Relaxed structures from a DFT study of these cases:
- an O vacancy with added S near the interface of amorphous Al2O3 on amorphous SiO2
- an O vacancy near the interface of amorphous Al2O3 on amorphous SiO2

They can include metastable forms and reference structures, such as a clean host or a free molecule. Learned potentials proposed many of the starting structures, and made any amorphous part.

A periodic cell (Al52O147SSi35, charge +3, net moment 1 μB), relaxed in HSE06:
235
Lattice="11 0 0 0 11 0 0 0 24.3453" pbc="T T T"
Al 5.338 0.994 0.052
Al 2.459 2.865 0.099
O 2.861 6.3 0.165
Si 7.091 7.383 0.209
O 4.128 8.712 0.311
O 1.003 1.924 0.359
Si 8.889 5.138 0.398
O 4.03 2.116 0.464
Al 5.997 4.777 0.533
O 2.246 10.241 0.589
Al 0.75 0.193 0.719
Al 10.498 2.795 0.847
O 7.643 4.335 1.142
O 6.03 6.512 1.139
Al 9.836 7.725 1.114
O 9.481 1.49 1.228
O 8.075 8.263 1.206
Al 3.751 10.055 1.503
O 9.54 6.02 1.643
O 5.1 0.185 1.683
O 1.844 7.933 1.663
O 2.608 3.658 1.756
Al 2.371 6.263 1.887
O 5.425 4.041 2.018
Al 4.15 2.896 2.115
O 10.894 3.539 2.418
O 10.499 8.49 2.49
O 0.55 10.847 2.49
Al 8.48 1.234 2.56
O 7.461 10.808 2.741
Al 7.422 9.065 2.756
Al 1.239 9.189 2.759
Al 7.09 4.073 2.946
Al 5.413 6.738 2.85
Al 10.301 5.136 2.994
O 1.22 5.508 3.015
O 5.855 8.392 3.007
O 7.066 2.239 3.099
O 3.677 6.391 3.134
O 3.041 9.892 3.112
Al 5.905 0.832 3.183
Al 1.505 3.644 3.177
O 4.364 1.962 3.603
O 8.708 4.379 3.695
Al 0.264 0.843 3.89
O 1.593 1.968 3.923
O 6.277 5.545 3.889
O 9.535 1.299 4.011
O 8.423 8.447 4.069
Al 10.181 7.987 4.194
O 10.148 6.256 4.361
O 0.91 8.592 4.425
O 2.731 4.007 4.478
Al 3.835 10.328 4.599
O 5.526 10.861 4.648
Al 2.971 5.717 4.674
Al 3.12 2.311 4.955
Al 9 5.205 5.29
Al 9.368 2.307 5.438
O 10.816 3.264 5.487
O 0.198 10.871 5.454
O 2.986 0.556 5.609
O 3.49 8.858 5.556
Al 6.099 5.946 5.672
Al 7.721 8.204 5.69
O 4.297 5.709 5.822
Al 1.825 8.346 5.85
O 7.867 6.408 5.861
O 1.873 6.596 5.97
O 8.399 3.621 6.126
O 5.989 7.749 6.1
O 7.894 9.992 6.117
Al 6.47 0.072 6.177
O 9.861 8.427 6.205
Al 9.628 10.333 6.362
Al 1.573 0.101 6.53
O 6.572 1.677 6.683
O 9.451 1.109 6.784
O 10.026 5.516 6.833
Al 4.665 8.597 6.814
O 3.466 3.01 6.895
Al 10.738 3.968 7.035
O 6.06 4.624 6.978
Al 7.069 3.215 7.159
O 5.494 10.09 7.199
Al 4.309 4.609 7.313
O 1.629 9.471 7.314
Al 9.88 7.124 7.443
Al 1.703 5.95 7.61
O 1.189 1.351 7.702
O 1.316 4.251 7.676
Al 2.206 2.775 8.145
O 10.135 10.407 8.248
Al 10.466 1.263 8.273
O 3.318 5.881 8.261
O 10.13 2.994 8.419
O 0.45 7.023 8.383
O 8.42 7.617 8.393
O 3.954 8.793 8.461
Al 5.479 9.807 8.927
O 7.448 3.477 8.951
Al 2.358 9.296 8.986
O 4.56 4.093 9.229
O 7.189 10.453 9.319
Al 9.096 3.795 9.518
O 9.454 5.454 9.622
Al 7.893 8.908 9.612
S 10.264 9.547 9.595
O 4.909 0.303 9.714
Al 8.037 6.388 9.651
O 6.165 8.297 9.757
O 1.987 2.675 9.933
Al 6.095 3.969 10.001
Al 3.455 5.283 9.99
O 2.333 10.733 10.013
O 10.785 1.089 10.187
O 1.652 5.324 10.196
Al 0.648 6.786 10.169
O 2.024 7.992 10.216
O 6.595 5.66 10.377
Al 6.539 0.746 10.465
O 8.204 1.264 10.619
Al 1.624 1.175 10.842
O 8.227 7.655 10.91
O 4.139 6.639 10.992
Al 5.861 7.22 11.143
Al 3.993 10.748 11.126
Si 9.598 1.564 11.228
O 6.061 2.66 11.215
O 9.58 3.31 11.207
O 10.694 7.638 11.345
Al 1.578 3.889 11.362
Si 3.043 7.794 11.515
O 3.913 9.099 11.649
O 3.308 4.096 11.779
O 5.774 10.99 11.907
O 3.004 0.815 12.115
Si 9.327 7.371 12.129
O 0.932 2.324 12.242
O 0.845 4.968 12.543
O 9.262 5.81 12.479
Si 9.198 4.25 12.649
O 9.841 1.081 12.727
O 2.212 7.246 12.749
O 6.275 7.68 12.742
Si 6.398 2.996 12.821
O 7.647 3.975 12.792
O 8.798 8.272 13.329
Si 3.636 3.947 13.392
Si 6.071 0.181 13.502
Si 10.841 2.128 13.515
O 5.242 3.882 13.487
O 6.783 1.639 13.59
Si 1.595 5.952 13.57
Si 3.204 0.957 13.763
O 10.04 3.504 13.761
Si 7.221 8.37 13.852
O 3.101 2.545 14.024
O 6.949 9.973 14.025
O 4.619 0.319 14.177
O 2.906 5.16 14.163
O 2.093 0.065 14.48
O 0.531 6.481 14.633
O 0.179 1.609 14.951
O 7.08 7.687 15.275
Si 1.095 0.493 15.695
Si 10.919 6.483 16.145
O 0.235 10.278 16.216
O 9.716 5.409 16.326
O 10.298 7.938 16.46
O 1.923 1.21 16.833
Si 6.849 7.788 16.883
O 1.141 6.139 17.11
O 5.36 7.259 17.181
Si 10.653 9.25 17.33
O 7.081 9.36 17.309
O 8.141 1.108 17.578
O 1.699 3.644 17.634
O 7.748 6.643 17.568
Si 8.805 5.436 17.692
O 8.175 3.929 17.863
O 3.16 8.245 17.89
Si 1.886 2.142 18.147
O 9.419 9.905 18.098
Si 7.944 10.531 18.097
Si 1.857 5.159 18.164
O 3.409 5.615 18.168
Si 4.188 7.041 18.242
Si 7.984 2.455 18.547
O 0.691 8.877 18.48
O 3.298 1.959 18.902
O 9.762 5.956 18.888
Si 2.201 8.928 18.987
O 0.741 1.609 19.18
O 6.494 2.227 19.172
O 2.624 10.449 19.201
O 1.126 5.22 19.611
O 7.262 10.727 19.558
O 9.029 2.394 19.805
O 4.703 7.17 19.788
Si 3.314 0.702 19.928
Si 6.301 0.917 20.127
O 4.818 0.326 20.229
Si 10.678 5.684 20.196
O 2.352 8.068 20.342
Si 0.771 1.295 20.791
O 9.763 4.649 21.022
Si 3.68 7.449 21.017
O 2.347 1.099 21.189
Si 9.584 3.083 21.175
O 10.921 0.026 21.288
O 10.966 6.821 21.271
O 0.067 2.534 21.538
O 6.586 1.361 21.627
O 3.369 6.14 21.892
O 4.314 8.559 22.006
O 9.836 8.897 22.121
O 8.579 2.795 22.407
Si 10.96 7.8 22.536
Si 10.026 10.439 22.516
O 8.607 0.179 22.689
Si 7.692 1.497 22.771
O 1.449 8.31 22.897
O 2.452 4.036 23.23
Si 3.411 5.314 23.266
Si 5.018 9.127 23.301
O 5.061 10.699 23.331
O 6.435 8.364 23.507
O 4.933 4.85 23.579
O 7.956 6.182 23.866
O 10.442 7.213 23.964
O 10.713 10.436 23.968
O 6.872 1.718 24.152
O 9.987 4.144 24.226
Al 2.341 8.337 24.34

A periodic cell (Al52O147SSi35, charge +2), relaxed in HSE06:
235
Lattice="11 0 0 0 11 0 0 0 24.3453" pbc="T T T"
Al 2.338 8.367 0.004
Al 5.33 0.992 0.066
Al 2.45 2.868 0.112
O 2.851 6.304 0.175
Si 7.092 7.39 0.233
O 0.991 1.927 0.348
O 4.131 8.71 0.32
Si 8.878 5.14 0.411
O 4.02 2.112 0.466
Al 5.978 4.777 0.544
O 2.273 10.258 0.576
Al 0.771 0.195 0.713
Al 10.485 2.797 0.844
O 7.627 4.34 1.142
O 6.02 6.512 1.141
O 9.447 1.5 1.198
Al 9.827 7.724 1.157
O 8.068 8.263 1.239
Al 3.759 10.046 1.529
O 5.1 0.187 1.692
O 9.538 6.014 1.652
O 1.827 7.955 1.663
O 2.59 3.631 1.767
Al 2.351 6.282 1.895
O 5.408 4.027 2.014
Al 4.134 2.885 2.131
O 10.885 3.536 2.409
O 10.481 8.503 2.527
O 0.561 10.851 2.478
Al 8.473 1.248 2.553
Al 7.411 9.072 2.8
Al 1.22 9.185 2.789
O 7.462 10.818 2.751
Al 5.4 6.752 2.853
Al 7.077 4.085 2.96
Al 10.29 5.128 3.013
O 1.206 5.504 2.999
O 5.828 8.412 2.982
O 7.056 2.247 3.1
O 3.663 6.405 3.128
O 3.034 9.892 3.127
Al 5.902 0.835 3.202
Al 1.488 3.646 3.194
O 4.353 1.951 3.613
O 8.696 4.378 3.699
Al 0.26 0.832 3.89
O 6.248 5.543 3.867
O 9.556 1.349 3.973
O 1.565 1.981 3.965
O 8.402 8.463 4.111
Al 10.159 7.999 4.248
O 10.152 6.265 4.358
O 0.906 8.586 4.444
O 2.743 4.006 4.462
Al 3.837 10.32 4.62
Al 2.989 5.712 4.675
O 5.527 10.859 4.658
Al 3.116 2.31 4.98
Al 9.033 5.215 5.315
Al 9.374 2.384 5.384
O 10.759 3.455 5.418
O 0.189 10.867 5.433
O 2.974 0.545 5.611
O 3.501 8.835 5.55
Al 6.11 5.944 5.669
O 4.313 5.687 5.811
O 7.847 6.389 5.791
Al 7.757 8.189 5.776
O 1.898 6.582 5.946
Al 1.836 8.335 5.857
O 8.384 3.645 6.131
O 5.993 7.74 6.133
Al 6.464 0.07 6.204
O 9.837 8.424 6.223
O 7.891 10.006 6.156
Al 9.622 10.376 6.402
Al 1.55 0.094 6.53
O 9.469 1.192 6.71
O 6.543 1.684 6.695
Al 4.658 8.581 6.831
O 3.471 3.003 6.877
O 10.005 5.59 6.877
Al 10.717 4.032 7.037
O 6.071 4.624 6.986
Al 7.076 3.21 7.17
O 5.461 10.089 7.199
Al 4.33 4.592 7.309
O 1.63 9.464 7.295
O 1.325 4.241 7.644
Al 1.742 5.928 7.583
Al 9.92 7.203 7.562
O 1.185 1.373 7.672
Al 2.207 2.772 8.136
O 3.35 5.871 8.242
O 10.13 10.497 8.176
Al 10.449 1.278 8.255
O 8.282 7.548 8.297
O 10.125 3.025 8.397
O 0.541 6.972 8.373
O 3.928 8.783 8.47
Al 5.478 9.785 8.93
O 7.448 3.471 8.961
Al 2.311 9.284 8.989
O 4.561 4.077 9.228
O 7.18 10.442 9.279
Al 9.099 3.809 9.516
Al 7.965 8.913 9.549
S 10.243 9.432 9.477
O 9.434 5.472 9.611
Al 7.99 6.378 9.601
O 4.909 0.292 9.708
O 6.177 8.303 9.762
O 2.018 2.679 9.924
Al 6.092 3.951 10.013
Al 3.477 5.296 9.974
O 2.335 10.734 10.003
O 10.803 1.167 10.158
O 1.685 5.324 10.208
Al 0.675 6.799 10.16
O 2.041 7.994 10.245
Al 6.55 0.703 10.441
O 6.579 5.644 10.381
O 8.195 1.257 10.607
Al 1.604 1.176 10.811
O 8.244 7.632 10.869
O 4.153 6.641 10.992
Al 5.88 7.221 11.131
Al 3.976 10.742 11.105
Si 9.6 1.543 11.194
O 6.054 2.659 11.236
O 9.555 3.308 11.204
Al 1.61 3.888 11.363
O 10.73 7.572 11.382
Si 3.062 7.792 11.532
O 3.917 9.105 11.675
O 3.333 4.076 11.806
O 5.784 10.972 11.893
O 3.001 0.808 12.108
Si 9.329 7.345 12.095
O 0.95 2.327 12.234
O 9.241 5.791 12.484
Si 9.184 4.232 12.641
O 0.873 4.955 12.555
O 9.854 1.076 12.7
O 6.277 7.654 12.744
Si 6.396 2.973 12.837
O 7.639 3.956 12.835
O 2.259 7.234 12.783
O 8.799 8.245 13.306
Si 3.641 3.919 13.416
Si 6.075 0.155 13.485
Si 10.848 2.126 13.483
O 5.244 3.84 13.539
O 6.788 1.61 13.597
Si 1.621 5.938 13.577
Si 3.208 0.934 13.748
O 10.046 3.496 13.749
Si 7.234 8.35 13.835
O 3.096 2.515 14.043
O 6.951 9.95 14.021
O 4.622 0.292 14.162
O 2.916 5.133 14.194
O 2.104 0.039 14.482
O 0.56 6.47 14.649
O 0.182 1.596 14.923
O 7.091 7.677 15.272
Si 1.098 0.493 15.674
Si 10.938 6.484 16.147
O 0.239 10.286 16.224
O 9.739 5.408 16.346
O 10.31 7.938 16.461
O 1.917 1.222 16.817
Si 6.858 7.784 16.872
O 1.147 6.157 17.139
O 5.372 7.25 17.193
Si 10.66 9.253 17.327
O 7.085 9.357 17.304
O 8.151 1.108 17.578
O 1.691 3.653 17.643
O 7.759 6.645 17.57
Si 8.82 5.443 17.703
O 8.19 3.934 17.875
O 3.167 8.234 17.892
Si 1.882 2.144 18.132
O 9.422 9.9 18.099
Si 7.948 10.528 18.09
Si 1.857 5.164 18.181
O 3.413 5.609 18.189
Si 4.197 7.034 18.251
Si 7.995 2.455 18.546
O 0.697 8.882 18.482
O 3.294 1.963 18.891
O 9.764 5.97 18.909
Si 2.208 8.927 18.983
O 0.739 1.603 19.166
O 6.502 2.229 19.164
O 2.642 10.447 19.18
O 7.26 10.726 19.549
O 1.124 5.219 19.629
O 9.034 2.386 19.807
O 4.705 7.17 19.8
Si 3.315 0.704 19.913
Si 6.307 0.919 20.12
O 4.819 0.339 20.223
Si 10.676 5.684 20.217
O 2.358 8.079 20.346
Si 0.768 1.298 20.777
O 9.748 4.645 21.024
Si 3.68 7.454 21.029
O 2.343 1.087 21.173
Si 9.589 3.077 21.177
O 10.897 0.044 21.271
O 10.97 6.802 21.311
O 0.084 2.549 21.52
O 6.598 1.362 21.617
O 3.357 6.145 21.899
O 4.325 8.558 22.015
O 9.852 8.901 22.11
O 8.598 2.769 22.412
Si 10.026 10.443 22.511
Si 10.968 7.808 22.558
O 8.594 0.156 22.698
Si 7.692 1.484 22.777
O 1.463 8.318 22.895
O 2.447 4.039 23.24
Si 3.401 5.321 23.279
Si 5.024 9.127 23.315
O 5.069 10.7 23.333
O 6.443 8.37 23.523
O 4.927 4.859 23.578
O 7.967 6.202 23.878
O 10.737 10.454 23.948
O 10.452 7.26 23.997
O 6.859 1.718 24.144
O 9.973 4.15 24.223

A periodic cell (Al52O147SSi35, charge +2), relaxed in HSE06:
235
Lattice="11 0 0 0 11 0 0 0 24.3453" pbc="T T T"
Al 2.375 8.343 0.036
Al 5.367 0.984 0.109
Al 2.504 2.875 0.154
O 2.871 6.29 0.209
Si 7.136 7.39 0.253
O 4.173 8.676 0.335
O 1.05 1.928 0.4
O 4.071 2.121 0.526
Si 8.928 5.138 0.46
Al 6.021 4.786 0.582
O 2.34 10.238 0.608
Al 0.85 0.187 0.749
Al 10.535 2.801 0.876
O 9.476 1.522 1.219
O 7.675 4.342 1.196
O 6.067 6.518 1.167
Al 9.875 7.713 1.222
O 8.116 8.266 1.256
Al 3.828 10.004 1.563
O 5.154 0.159 1.721
O 9.585 5.999 1.717
O 1.844 7.93 1.684
O 2.633 3.675 1.793
Al 2.394 6.265 1.937
O 5.452 4.061 2.07
Al 4.177 2.918 2.181
O 10.945 3.572 2.427
O 0.629 10.837 2.511
Al 8.513 1.252 2.579
O 10.528 8.508 2.587
Al 7.449 9.07 2.811
Al 1.285 9.162 2.835
O 7.513 10.816 2.797
Al 5.44 6.754 2.882
Al 7.133 4.083 3.004
O 5.859 8.421 2.975
O 7.089 2.242 3.126
Al 10.319 5.114 3.101
O 1.274 5.531 3.127
Al 5.932 0.819 3.245
Al 1.535 3.654 3.236
O 3.705 6.415 3.152
O 3.088 9.833 3.153
O 4.403 1.934 3.627
O 8.754 4.305 3.808
Al 0.312 0.827 3.915
O 6.377 5.591 3.889
O 9.626 1.389 3.971
O 1.599 1.99 3.996
O 8.435 8.425 4.112
Al 10.228 8.008 4.312
O 10.148 6.275 4.407
O 2.807 4.002 4.455
O 1.013 8.531 4.482
Al 2.937 5.729 4.697
Al 3.858 10.252 4.661
O 5.544 10.78 4.671
Al 3.173 2.296 4.99
Al 9.405 2.525 5.314
O 10.794 3.6 5.415
Al 9.109 5.233 5.446
O 0.259 10.864 5.457
O 3.015 0.508 5.614
O 4.35 5.687 5.722
Al 6.16 5.948 5.677
O 3.526 8.826 5.668
Al 7.79 8.207 5.75
O 7.923 6.423 5.986
Al 1.852 8.325 5.968
O 6.025 7.739 6.096
O 7.975 10.009 6.137
O 8.405 3.688 6.216
O 1.933 6.593 6.185
O 9.983 8.437 6.193
Al 6.482 10.983 6.197
Al 9.682 10.481 6.389
O 6.555 1.626 6.536
Al 1.608 0.12 6.575
O 9.556 1.318 6.63
O 3.546 2.942 6.73
O 6.077 4.591 6.933
O 10.155 5.62 6.948
Al 4.695 8.506 6.927
Al 7.024 3.138 7.096
Al 10.908 4.073 7.074
Al 4.338 4.574 7.175
O 5.647 9.951 7.306
O 1.631 9.5 7.395
Al 10.117 7.235 7.556
O 1.256 1.446 7.68
O 1.529 4.267 7.653
Al 1.931 5.964 7.927
Al 10.489 1.354 8.204
Al 2.453 2.812 8.168
O 3.7 6.014 8.185
O 9.998 10.587 8.182
O 10.137 3.13 8.434
O 8.838 8.059 8.512
O 0.567 7.011 8.634
O 3.946 8.815 8.564
O 7.236 3.181 8.907
O 4.305 3.786 9.025
Al 5.669 9.546 9.024
Al 2.362 9.359 9.067
O 8.625 5.541 9.23
Al 8.817 3.886 9.306
Al 7.698 6.966 9.306
Al 8.966 9.676 9.252
O 6.112 7.79 9.442
O 7.317 10.12 9.585
O 5.104 0.164 9.699
O 2.015 2.717 9.904
Al 5.845 3.672 9.913
O 2.027 5.413 9.902
Al 3.937 5.465 9.916
O 2.422 10.867 9.985
O 10.844 1.179 10.182
O 5.785 5.351 10.427
Al 0.874 6.745 10.438
Al 6.672 0.548 10.515
O 8.281 1.195 10.511
O 1.985 8.157 10.455
Al 1.626 1.267 10.817
O 7.801 7.268 11.047
S 10.425 9.482 10.995
Si 9.62 1.69 11.13
O 9.424 3.419 11.061
Al 1.774 4.036 11.134
O 4.071 6.839 11.144
Al 4.032 10.89 11.072
Al 5.905 7.051 11.2
O 6.031 2.587 11.297
O 10.413 7.757 11.258
Si 3.094 8.013 11.695
O 3.391 4.1 11.785
O 3.915 9.332 11.77
O 5.814 0.036 11.973
O 0.997 5.568 12.01
O 3.025 0.949 12.09
Si 9.011 7.297 12.087
O 0.984 2.587 12.184
O 9.416 5.795 12.373
Si 9.126 4.267 12.538
O 9.858 1.316 12.664
O 6.045 7.723 12.821
Si 6.356 3.025 12.86
O 7.601 4.037 12.85
O 2.271 7.567 13.004
O 8.609 8.18 13.335
Si 10.905 2.318 13.43
Si 3.606 3.957 13.389
Si 1.587 6.161 13.468
Si 6.056 0.236 13.563
O 10.144 3.719 13.626
O 5.207 3.901 13.575
Si 3.187 1.011 13.742
O 6.773 1.694 13.68
Si 7.049 8.383 13.885
O 2.73 5.158 14.039
O 3.058 2.586 14.073
O 6.882 9.995 14.112
O 4.586 0.383 14.204
O 2.041 0.113 14.411
O 0.422 6.416 14.525
O 0.201 1.755 14.869
O 6.976 7.696 15.315
Si 1.046 0.579 15.614
Si 10.903 6.493 16.079
O 0.15 10.385 16.143
O 9.684 5.46 16.339
O 10.365 7.982 16.385
O 1.887 1.235 16.785
Si 6.803 7.819 16.918
O 1.143 6.125 17.018
O 5.339 7.25 17.246
Si 10.652 9.311 17.259
O 7.023 9.396 17.329
O 8.132 1.144 17.577
O 1.628 3.647 17.643
O 7.744 6.703 17.598
Si 8.797 5.494 17.718
O 8.182 3.978 17.895
O 3.111 8.2 17.9
O 9.388 9.904 18.032
Si 1.858 2.138 18.117
Si 1.821 5.171 18.128
Si 7.927 10.56 18.083
O 3.384 5.586 18.151
Si 4.149 7.014 18.275
O 0.694 8.98 18.424
Si 7.994 2.49 18.555
O 3.282 1.975 18.858
O 9.752 6.03 18.911
Si 2.191 8.954 18.98
O 0.733 1.573 19.154
O 6.511 2.267 19.195
O 2.691 10.455 19.155
O 1.108 5.296 19.58
O 7.277 10.759 19.558
O 9.048 2.402 19.8
O 4.638 7.147 19.823
Si 3.329 0.726 19.894
Si 6.326 0.949 20.142
O 4.832 0.388 20.23
Si 10.669 5.726 20.215
O 2.326 8.13 20.365
Si 0.775 1.297 20.773
O 9.759 4.658 21.001
Si 3.638 7.478 21.061
O 2.353 1.098 21.153
Si 9.604 3.091 21.171
O 10.914 0.046 21.288
O 10.969 6.811 21.341
O 0.101 2.562 21.501
O 6.629 1.358 21.643
O 3.341 6.167 21.941
O 4.336 8.571 22.026
O 9.879 8.911 22.17
O 8.619 2.786 22.411
Si 10.987 7.806 22.604
Si 10.064 10.458 22.551
O 8.636 0.177 22.741
Si 7.723 1.498 22.802
O 1.49 8.301 22.929
O 2.501 4.023 23.259
Si 3.432 5.322 23.309
Si 5.056 9.115 23.331
O 5.111 10.689 23.371
O 6.476 8.351 23.529
O 4.964 4.879 23.613
O 8.014 6.19 23.919
O 10.48 7.256 24.047
O 10.803 10.486 23.97
O 6.885 1.734 24.164
O 10.013 4.15 24.251

A periodic cell (Al52O147SSi35, charge +1, net moment 1 μB), relaxed in HSE06:
235
Lattice="11 0 0 0 11 0 0 0 24.3453" pbc="T T T"
Al 2.386 8.395 0.038
Al 5.368 1 0.121
Al 2.517 2.908 0.138
O 2.886 6.337 0.196
Si 7.131 7.414 0.255
O 4.186 8.707 0.349
O 1.062 1.954 0.373
Si 8.904 5.15 0.416
O 4.092 2.162 0.512
Al 6.01 4.82 0.59
O 2.363 10.281 0.599
Al 0.868 0.216 0.747
Al 10.531 2.807 0.845
O 9.475 1.524 1.191
O 7.658 4.35 1.153
O 6.074 6.543 1.188
Al 9.857 7.754 1.216
O 8.099 8.299 1.256
O 9.561 6.031 1.646
Al 3.826 10.022 1.588
O 5.139 0.192 1.734
O 1.871 7.984 1.693
O 2.654 3.704 1.768
Al 2.4 6.307 1.927
O 5.451 4.107 2.086
Al 4.185 2.946 2.178
O 10.937 3.549 2.398
O 0.624 10.863 2.502
Al 8.51 1.256 2.554
O 10.522 8.527 2.586
Al 7.42 9.09 2.825
O 7.492 10.833 2.78
Al 5.451 6.768 2.919
Al 1.262 9.19 2.853
Al 7.14 4.102 2.993
Al 10.336 5.144 2.99
O 1.212 5.537 2.973
O 5.823 8.449 2.98
O 7.095 2.263 3.104
Al 1.534 3.685 3.19
O 3.705 6.429 3.176
O 3.075 9.874 3.169
Al 5.932 0.855 3.252
O 4.42 1.986 3.633
O 8.773 4.358 3.698
Al 0.325 0.882 3.903
O 1.659 2.002 3.903
O 6.385 5.606 3.94
O 9.6 1.346 3.96
O 8.4 8.422 4.101
O 10.149 6.277 4.311
Al 10.199 8.005 4.314
O 2.779 4.064 4.436
O 0.975 8.567 4.503
Al 3.862 10.3 4.668
O 5.55 10.844 4.696
Al 3.036 5.754 4.753
Al 3.16 2.342 4.984
Al 9.12 5.2 5.328
Al 9.395 2.412 5.355
O 10.866 3.336 5.394
O 0.255 10.907 5.447
O 2.999 0.541 5.605
O 3.558 8.831 5.625
O 4.403 5.714 5.818
Al 6.219 5.945 5.759
Al 7.891 8.229 5.801
O 8.011 6.404 6.029
Al 1.871 8.344 5.952
O 8.363 3.66 6.065
O 1.994 6.602 6.099
O 7.974 10.054 6.143
Al 6.492 0.039 6.237
O 6.106 7.735 6.16
O 9.846 8.363 6.18
Al 9.699 10.463 6.382
Al 1.598 0.159 6.578
O 9.499 1.267 6.694
O 6.553 1.662 6.673
O 3.514 2.966 6.697
O 10.296 5.484 6.704
Al 4.734 8.536 6.883
Al 10.958 3.93 7.008
O 6.09 4.606 7.037
Al 7.105 3.179 7.163
Al 4.325 4.555 7.256
O 5.633 9.983 7.3
O 1.668 9.52 7.351
Al 9.784 6.905 7.57
O 1.251 1.454 7.707
O 1.52 4.232 7.681
Al 1.818 5.947 7.789
Al 2.498 2.82 8.247
O 10.067 10.535 8.164
Al 10.485 1.353 8.271
O 3.51 5.866 8.323
O 10.109 3.125 8.379
O 0.433 6.946 8.448
O 8.672 8.1 8.444
O 3.974 8.754 8.514
O 8.714 5.694 8.747
O 7.348 3.302 8.974
O 4.226 3.622 8.99
Al 2.404 9.372 9.009
Al 5.657 9.568 9.03
Al 8.851 9.704 9.075
Al 8.962 4.057 9.354
Al 7.681 6.963 9.364
O 7.289 10.316 9.463
O 6.17 7.878 9.614
O 5.01 0.088 9.734
Al 5.811 3.635 9.839
O 1.914 2.714 9.949
O 2.374 10.836 9.992
Al 3.694 5.303 10.104
O 10.791 1.099 10.191
O 1.743 5.414 10.174
Al 0.672 6.818 10.213
O 1.874 8.167 10.284
O 5.599 5.27 10.395
Al 6.574 0.631 10.553
Al 1.597 1.244 10.844
O 8.22 1.193 10.902
O 9.716 4.121 10.929
S 10.16 9.62 10.936
O 5.886 2.394 11.121
O 7.744 6.706 11.099
O 3.975 6.829 11.115
Al 3.977 10.795 11.13
Al 5.821 6.935 11.215
O 10.283 7.142 11.176
Si 9.636 0.645 11.289
Al 1.519 3.951 11.289
Si 2.903 7.94 11.604
O 3.307 4.13 11.697
O 3.663 9.277 11.859
O 5.738 10.909 11.972
O 3.048 0.952 12.09
Si 8.986 7.019 12.126
O 0.922 2.365 12.222
O 7.577 3.922 12.289
Si 9.138 4.289 12.435
Si 6.387 2.943 12.632
O 0.873 4.949 12.595
O 1.955 7.357 12.748
O 10.045 0.811 12.819
O 6.009 7.73 12.775
O 8.554 8.286 13.033
O 9.168 5.758 13.082
Si 3.675 4.021 13.296
Si 10.807 2.119 13.419
O 5.28 3.866 13.351
Si 6.037 0.224 13.533
O 6.802 1.664 13.529
O 9.776 3.317 13.517
Si 1.606 5.977 13.567
Si 3.202 1.09 13.73
Si 7.067 8.398 13.779
O 3.094 2.676 14.01
O 3.033 5.303 14.045
O 6.869 9.995 14.104
O 4.604 0.468 14.223
O 2.074 0.206 14.448
O 0.64 6.421 14.75
O 0.193 1.809 14.933
O 7.086 7.708 15.231
Si 1.065 0.648 15.644
Si 10.977 6.531 16.204
O 0.212 10.412 16.168
O 9.797 5.445 16.432
O 10.357 8.011 16.43
O 1.894 1.299 16.833
Si 6.881 7.832 16.834
O 5.403 7.298 17.208
O 1.155 6.276 17.258
Si 10.691 9.347 17.273
O 7.112 9.409 17.267
O 8.164 1.172 17.589
O 7.794 6.713 17.551
O 1.741 3.743 17.664
Si 8.841 5.508 17.749
O 8.201 4.001 17.933
O 3.228 8.335 17.915
Si 1.907 2.225 18.139
O 9.446 9.96 18.07
Si 7.967 10.577 18.065
Si 1.878 5.242 18.243
O 3.431 5.699 18.255
Si 4.234 7.116 18.279
O 0.743 8.993 18.424
Si 8.019 2.508 18.573
O 3.329 2.014 18.878
O 9.752 6.053 18.978
Si 2.23 8.999 18.989
O 0.774 1.716 19.2
O 6.534 2.273 19.21
O 2.64 10.515 19.251
O 7.274 10.75 19.527
O 1.122 5.24 19.683
O 9.065 2.422 19.829
O 4.741 7.255 19.829
Si 3.343 0.782 19.931
Si 6.341 0.941 20.134
O 4.843 0.392 20.231
Si 10.68 5.729 20.266
O 2.366 8.112 20.337
Si 0.811 1.385 20.803
Si 3.693 7.51 21.047
O 9.742 4.687 21.058
O 2.392 1.211 21.193
Si 9.591 3.119 21.208
O 10.979 0.096 21.276
O 10.995 6.824 21.375
O 6.646 1.326 21.642
O 0.084 2.597 21.573
O 3.398 6.19 21.917
O 4.329 8.614 22.04
O 9.927 8.963 22.118
O 8.578 2.821 22.425
Si 10.116 10.502 22.525
Si 0.014 7.858 22.599
O 8.686 0.215 22.72
Si 7.729 1.5 22.805
O 1.52 8.341 22.92
O 2.507 4.066 23.249
Si 3.443 5.363 23.299
Si 5.057 9.147 23.343
O 5.112 10.718 23.373
O 6.472 8.374 23.528
O 4.97 4.909 23.613
O 7.997 6.222 23.891
O 10.484 7.346 24.041
O 10.839 10.512 23.951
O 6.898 1.716 24.172
O 10.003 4.164 24.227
